[LAK on r2SCAN geometries] a-InGaZnO4 (low density, 5.24 g/cc), O atom (bonded to 1 In and 2 Ga; 2.98 Å from the defect) at an O vacancy (charge 0; the missing O was bonded to 2 Ga and 1 Zn; nearest metals Ga at 1.4 Å, Ga at 1.6 Å, Zn at 2.2 Å, Ga at 3.3 Å and In at 3.3 Å) (remark: such values missed their lab check; a learned potential made the glass): quadrupole coupling C_Q of ¹⁷O = 3.50 MHz